First-principles data

Sc2YSb3, (100)-oriented film, thickness ≈ 8 Å, indexed as {110} in the underlying cubic cell, Er substituted for the outermost Y / PBEsol / density of states N(E) averaged over approximately E_F ± 0.2 eV 0.936 states/eV per atom / near-E_F spin polarization -65.65 % / highest spin moment of any atom 2.440 Bohr magnetons
GaNiFe2 inverse Heusler alloy(110), 6.0-Å-thick slab / r2SCAN (remark: doubtful) / near-E_F spin polarization -38.02 %
tetragonal ordered TiTa0.5Nb0.5Co6 [P4/mmm] / MS1 / density of states N(E) averaged over approximately E_F ± 0.4 eV 0.637 states/eV per atom
Rh2O3(II)-type alumina, Ni_Al defect, 1 out of 16 / mBEEF / net magnetic moment of the simulation cell (spin only) 1 Bohr magnetons / highest spin moment of any atom 0.828 Bohr magnetons
paraelectric antimony sulfoiodide, V_I^{0} defect, 24-atom supercell, referenced to the pure elements / HSE06+D3(BJ) (remark: doubtful: it includes the strain energy of another functional's geometry) / formation energy 2.8 eV
Zn4Ca5Ge, (110)-oriented film, film thickness ~10 Å, plane indexed on the ordered lattice / HSE06 / theoretical energy gap 0.0 eV
orthorhombic RhLaSi2 [Cmcm] / r2SCAN / density of states N(E) averaged over approximately E_F ± 0.2 eV 0.478 states/eV per atom
monoclinic InNa3P2O8 [C2/m], V_O^{0} defect (site 1 of 3), 42-atom supercell, referenced to the pure elements / SevenNet-0 (machine-learned potential) / formation energy 4.6 eV